First-principles data

Ni<sub>8</sub>ZnSi<sub>2</sub> (space group Immm) was studied in r2SCAN, where its CIELAB lightness L* equals 83, its CIE a* equals 0.00, its b* (CIELAB color) equals 8 and its chroma C* equals 8.